a Si dangling bond (backed by three C) near the interface of nitrided SiO2 on the polar faces of 4H-SiC, 0.7 Å into the 4H-SiC from interface 1, the Si face, (0001), of 4H-SiC against nitrided SiO2, total charge 0, reaction: Si• + HF → Si-F + H by r2SCAN meta-GGA (remark: one path at one site in one model; the reactants have a lower arrangement; not checked against measurements) => forward barrier 0.94 eV
missing O atom near the interface of amorphous Al<sub>2</sub>O<sub>3</sub> with amorphous InGaZn<sub>4</sub>O<sub>7</sub>, 2.1 Å into the amorphous Al2O3 from interface 2, total charge +2, reaction: H in the O vacancy + H on a nearby anion → the vacancy + H2 by r2SCAN meta-GGA (remark: one path at one site in one model; not checked against measurements) => forward barrier 1.41 eV
a Si dangling bond (backed by three Si) near the interface of HfO2/SiO2 on Si(001), 0.6 Å into the Si from interface 4, the lower (001) face of Si against SiO2, total charge 0, reaction: Si-F + H2O → Si-OH + HF by HSE06 hybrid DFT (remark: one path at one site in one model; not checked against measurements) => forward barrier 1.33 eV, reverse barrier 1.00 eV, reaction energy (final less initial state) 0.33 eV
Si dangling-bond defect of the Si_2O≡Si type near the interface of SiO<sub>2</sub> on Si(001), 1.2 Å into the Si from interface 1, total charge 0, reaction: Si• + H2 → Si-H + H by r2SCAN meta-GGA (remark: one path at one site in one model; the released atom ends up bonded, not free; the same calculation in HSE06 missed its lab check) => forward barrier 0.85 eV, reverse barrier 1.27 eV, reaction energy (final less initial state) -0.41 eV
near-interface O vacancy in GeO<sub>2</sub>/Ge(001), 1.9 Å into the amorphous GeO2 from interface 1, total charge 0, reaction: Ge-Ge + H2 → Ge-H + H-Ge by r2SCAN+rVV10 (remark: one path at one site in one model; not checked against measurements) => forward barrier 2.22 eV, reverse barrier 1.71 eV, reaction energy (final less initial state) 0.51 eV
a Si dangling bond (backed by two Si and one O) near the interface of SiO2 on Si0.75Ge0.25(001) strained to Si, 0.7 Å into the Si0.75Ge0.25 from interface 2, total charge -1, reaction: Si-H + H in a bond of the channel → bare Si + H2 by r2SCAN meta-GGA (remark: one path at one site in one model; the bonds that change differ from those named; the same calculation in HSE06 missed its lab check) => forward barrier 0.95 eV
missing O atom near the interface of amorphous HfO<sub>2</sub> with amorphous InGa<sub>3</sub>Zn<sub>2</sub>O<sub>8</sub>, 0.7 Å into the amorphous InGa3Zn2O8 from interface 2, total charge +2, reaction: H in the O vacancy + H on a nearby anion → the vacancy + H2 by r2SCAN meta-GGA (remark: one path at one site in one model; the reactants have a lower arrangement; the start differs between HSE06 and r2SCAN; not checked against measurements) => forward barrier 0.37 eV, reaction energy (final less initial state) 0.18 eV
regular zinc-oxygen bond near the interface of amorphous Al<sub>2</sub>O<sub>3</sub> on amorphous InGa<sub>3</sub>Zn<sub>2</sub>O<sub>8</sub>, 0.5 Å into the amorphous InGa3Zn2O8 from interface 2, total charge 0, reaction: among the atoms of Zn-O + H2O, a step that breaks O-Al, Al-O and O-H and forms In-O, O-Al and O-H by RPBE (remark: one path at one site in one model; a more direct path may be much lower; not checked against measurements) => forward barrier 0.59 eV, reverse barrier 0.40 eV
As dangling bond with one As, one Ga and one In back-bond near the Al<sub>2</sub>O<sub>3</sub>/As-terminated In<sub>0.5</sub>Ga<sub>0.5</sub>As(001) interface, 1.3 Å into the In0.5Ga0.5As from interface 1, the upper As-terminated (001) face of In0.5Ga0.5As against Al2O3, total charge 0, reaction: As-H + H2O → As-OH + H2 by r2SCAN+rVV10 (remark: one path at one site in one model; an end point may not be fully relaxed; more than one step, with one saddle converged; not checked against measurements) => forward barrier 1.60 eV
Si dangling bond back-bonded to one Ge, one O and one Si near the interface of HfO<sub>2</sub>/SiO<sub>2</sub> on Si<sub>0.5</sub>Ge<sub>0.5</sub>(001) pseudomorphically strained to Si, 0.7 Å into the Si0.5Ge0.5 from interface 1, the upper (001) face of Si0.5Ge0.5 against SiO2, total charge 0, reaction: Si• + H2O → Si-OH + H by HISS (remark: one path at one site in one model; the molecule starts bonded to another atom; the released atom ends up bonded, not free; not checked against measurements) => forward barrier 2.25 eV
O vacancy near the amorphous SiO<sub>2</sub>/amorphous InGaZnO<sub>4</sub> interface (model 2), 2.1 Å into the amorphous InGaZnO4 from interface 2, total charge +1, reaction: H in the O vacancy → the vacancy + H on a nearby anion by HISS (remark: one path at one site in one model; an end point may not be fully relaxed; may include a change elsewhere in the stack; the path dips below its start; the reactants have a lower arrangement; not checked against measurements) => forward barrier 1.11 eV
DB_Si (Ge2O back-bond configuration) near the Si<sub>0.75</sub>Ge<sub>0.25</sub>(001)/SiO<sub>2</sub>/HfO<sub>2</sub> interface (Si<sub>0.75</sub>Ge<sub>0.25</sub> at the in-plane lattice constant of Si), 0.4 Å into the Si0.75Ge0.25 from interface 4, the lower (001) face of Si0.75Ge0.25 against SiO2, total charge +1, reaction: Si-H + H in a bond of the channel → bare Si + H2 by HISS (remark: one path at one site in one model; the same calculation in HSE06 missed its lab check) => forward barrier 1.40 eV, reverse barrier 0.91 eV, reaction energy (final less initial state) 0.48 eV
an O vacancy near the interface of amorphous Al2O3 on ZnO(11-20), 2.3 Å into the ZnO from interface 1, total charge +1, reaction: H in the O vacancy → the vacancy + H on a nearby anion by HISS (remark: one path at one site in one model; not checked against measurements) => forward barrier 1.83 eV
an Al dangling bond (backed by three N) near the interface of Si3N4 on the polar faces of Al0.25Ga0.75N, 0.7 Å into the Al0.25Ga0.75N from interface 1, the metal face, (0001), of Al0.25Ga0.75N against Si3N4, total charge 0, reaction: Al• + H2 → Al-H + H by RPBE (remark: one path at one site in one model; the H2 is bound to the site; the released atom ends up bonded, not free; not checked against measurements) => forward barrier 0.57 eV, reverse barrier 1.27 eV, reaction energy (final less initial state) -0.69 eV
missing O atom near the interface of amorphous Al<sub>2</sub>O<sub>3</sub> with amorphous In<sub>3</sub>GaZn<sub>2</sub>O<sub>8</sub>, 2.1 Å into the amorphous Al2O3 from interface 2, total charge +2, reaction: H in the O vacancy + H on a nearby anion → the vacancy + H2 by HSE06 hybrid DFT (remark: one path at one site in one model; the reactants have a lower arrangement; not checked against measurements) => forward barrier 0.81 eV, reaction energy (final less initial state) 0.09 eV